Si: the Si(001) surface with 1 C, 1 Si, 1 Sn and 2 H added, structure 8650ad / PBEsol / energy change from the start: -2.32 eV